Computed values

## zirconium platinum palladium silicide Zr₄PtPd₃Si₄ (Pm), vanadium dopant on a Zr site (site 2 of 4), substituted fraction x = 1/8
PET-OMat-S (machine-learned potential) results
substitution energy: 1.76 eV

## ordered PbS₀.₇₅Se₀.₂₅ (R-3m), As dopant on a S site (site 2 of 2), substituted fraction x = 1/12
r2SCAN+SOC results
remark: doubtful: it includes the strain energy of another functional's geometry
substitution energy: 1.60 eV

## ordered InSe₀.₇₅S₀.₂₅ (P3m1), Br dopant on a S site, substituted fraction x = 1/4
DFT-LDA results
remark: doubtful: it includes the strain energy of another functional's geometry
substitution energy: 0.50 eV

## YInN2 (Imm2), Cd substituting for Y (site 3 of 4), 1 in 8
GGA-PBE results
substitution energy: 5.38 eV

## potassium rubidium tin oxide KRbSn₂O₃ (R-3m), Sb dopant on a Sn site, substituted fraction x = 1/8
PET-OMat-S (machine-learned potential) results
substitution energy: 0.70 eV

## PdCd3 (Pm-3m), Pt substituting for Pd, 1 in 8
RPBE results
remark: doubtful: it includes the strain energy of another functional's geometry
substitution energy: 0.24 eV

## hafnium tantalum carbide HfTa₂C₃ (I4/mmm), O dopant on a C site (next to 4 Hf and 2 Ta), substituted fraction x = 1/15
r2SCAN+D3(BJ) results
substitution energy: -3.35 eV

## TiSn₃S₇Se (Cm), In dopant on a Sn site (next to 6 S), substituted fraction x = 1/6
revTPSS results
remark: doubtful: it includes the strain energy of another functional's geometry
substitution energy: 0.74 eV

## ZrTiS3Se (P3m1), Cl substituting for S (site 2 of 3), 1 in 12
r2SCAN+D3(BJ) results
substitution energy: -0.36 eV

## GaAl3O6 (R3), Si substituting for Al (site 1 of 3), 1 in 12
GGA-PBEsol results
substitution energy: 4.14 eV

## nickel gold aluminum antimonide Ni₂AuAlSb₂ (R3m), Sn dopant on a Sb site (4-fold site), substituted fraction x = 1/8
PET-OMat-S (machine-learned potential) results
substitution energy: -0.07 eV

## ordered Cd₀.₅Zn₀.₅S₀.₅Se₀.₅ (P3m1), P dopant on a Se site (next to 1 Cd and 3 Zn), substituted fraction x = 1/8
r2SCAN meta-GGA results
remark: doubtful: it includes the strain energy of another functional's geometry
substitution energy: 2.09 eV

## NaO4I (C2/c), F substituting for O, 1 in 16
r2SCAN meta-GGA results
remark: doubtful
substitution energy: -1.31 eV

## zincblende Si₀.₅Ge₀.₅, Sb dopant on a Si site, substituted fraction x = 1/16
GGA-PBE results
substitution energy: 0.89 eV

## cubic perovskite CsCaCl₃, Cd dopant on a Ca site, substituted fraction x = 1/7
vdW-DF-cx results
remark: doubtful: it includes the strain energy of another functional's geometry
substitution energy: 4.24 eV

## cobalt nickel silicide CoNiSi₂ (Pmc2₁), Sn dopant on a Si site (next to 4 Co, 2 Ni and 2 Si), substituted fraction x = 1/16
DFT-LDA results
remark: doubtful: it includes the strain energy of another functional's geometry
substitution energy: 1.72 eV

## B20 PtAl, Cd dopant on an Al site, substituted fraction x = 1/16
PET-OMAD-S (machine-learned potential) results
substitution energy: 1.84 eV

## CsCl-type RuSi (Pm-3m), Sn substituting for Si, 1 in 16
PET-OMAD-S (machine-learned potential) results
substitution energy: 2.11 eV

## ordered CoGe₀.₂₅Si₀.₇₅ (R3), Ru dopant on a Co site (next to 6 Co, 1 Ge and 6 Si), substituted fraction x = 1/16
GGA-PBE results
remark: doubtful: it includes the strain energy of another functional's geometry
substitution energy: 0.14 eV

## rhombohedral perovskite CsGeBr₃, Ag dopant on a Ge site, substituted fraction x = 1/7
GGA-PBE results
substitution energy: 1.20 eV

## lithium rhodium silicide LiRh₂Si₂ (P4/mbm), Ge dopant on a Si site, substituted fraction x = 1/12
r2SCAN+SOC results
remark: doubtful: it includes the strain energy of another functional's geometry
substitution energy: 0.71 eV

## zinc tin arsenide ZnSnAs₂ (P-4m2), In dopant on a Zn site, substituted fraction x = 1/8
GGA-PBE results
substitution energy: 0.37 eV

## ordered Na₀.₅Li₀.₅Ta₀.₅Nb₀.₅O₃ (R3), Pb dopant on a Na site, substituted fraction x = 1/4
GGA-PBEsol results
remark: doubtful
substitution energy: 2.99 eV

## intermetallic RuNiAgAl₂ (I4mm), In dopant on an Ag site, substituted fraction x = 1/5
GGA-PBEsol results
substitution energy: -0.23 eV